r²SCAN predicts that La₃Zn₂In₂ (space group C2/m) has a NN Zn–Zn separation of 2.51 Å, a distance between the nearest zinc and indium atoms of 2.81 Å and a distance between the nearest lanthanum and zinc atoms of 3.18 Å.

r2SCAN+rVV10 predicts that Tl₂HfO₃ (space group P2₁/m) has a distance between the nearest hafnium and oxygen atoms of 2.04 Å and a distance between the nearest thallium and oxygen atoms of 2.49 Å.

r2SCAN+U gives Rb3Mn2SnF9 (space group P-3m1) a distance between the nearest manganese and fluorine atoms of 2.10 Å, a distance between the nearest tin and fluorine atoms of 2.34 Å and a distance between the nearest rubidium and fluorine atoms of 3.06 Å.

r²SCAN predicts that K5Zr2F13 (space group C2/m) has a distance between the nearest zirconium and fluorine atoms of 2.05 Å and a distance between the nearest potassium and fluorine atoms of 2.57 Å.

r²SCAN predicts that LiScPtSi (space group F4̄3m) has a distance between the nearest lithium and scandium atoms of 2.67 Å, a distance between the nearest lithium and silicon atoms of 2.67 Å and a distance between the nearest scandium and platinum atoms of 2.67 Å.

r²SCAN predicts that W5Rh6Pt (space group Immm) has a distance between the nearest tungsten and rhodium atoms of 2.71 Å and a distance between the nearest rhodium and platinum atoms of 2.76 Å.

r²SCAN predicts that YSc2ZrS4 (space group P2/m) has a distance between the nearest scandium and sulfur atoms of 2.58 Å, a distance between the nearest zirconium and sulfur atoms of 2.67 Å and a distance between the nearest yttrium and sulfur atoms of 2.71 Å.

r²SCAN predicts that Sr₂MgZn₃In₄ (space group P4̄m2) has a distance between the nearest zinc and indium atoms of 2.66 Å, a distance between the nearest magnesium and indium atoms of 2.82 Å and a distance between the nearest strontium and zinc atoms of 3.45 Å.